{"compound": "rutile SnO2", "space_group": "P4_2/mnm, #136", "system": "technetium at the tin position, charge +1, spin 1, about C2h symmetry, nucleus: Sn with 6 O at 2.06 to 2.10 Å, 3.73 Å from the atom with the most spin, mean of 2 alike", "method": "DD-PBE0 on HSE06 geometries", "remark": "the isotropic part lacks core polarization", "isotropic ¹¹⁹Sn hyperfine coupling a [MHz]": -32.0, "axial ¹¹⁹Sn hyperfine coupling b (A∥ = a + 2b) [MHz]": -1.80}